Computed values

1. the reaction cyclo[C(C(CH2)2)CCHC(CH3)CHCH]* + O* → cyclo[C(C(CH)(CH2))CCHC(CH3)CHCH]* + OH* on Ru(10-15): harmonic transition-state theory on optB88-vdW//rev-vdW-DF2 (remark: the same calculation in rev-vdW-DF2 missed its lab check on barriers) log10 of the forward rate constant in s⁻¹ (200 °C, per site at unit coverages) -0.6, log10 of the forward rate constant in s⁻¹ (300 °C, per site at unit coverages) 1.9, log10 of the forward rate constant in s⁻¹ (400 °C, per site at unit coverages) 3.6, log10 of the backward rate constant in s⁻¹ (300 °C, per site at unit coverages) 1.6
2. the reaction CH3CH2OH* → CH2CH2OH* + H* on Mo(110) precovered with 10.7 F per nm², 1.12 nm² cell: harmonic transition-state theory on RPBE//rev-vdW-DF2 (remark: the layer has a lower arrangement that the search missed; the layer rearranges into a higher form than its reference, and a lower one may exist) log10 of the forward rate constant in s⁻¹ (200 °C) -0.5, log10 of the forward rate constant in s⁻¹ (300 °C) 1.7, log10 of the forward rate constant in s⁻¹ (400 °C) 3.2, log10 of the backward rate constant in s⁻¹ (300 °C, per site at unit coverages) 3.5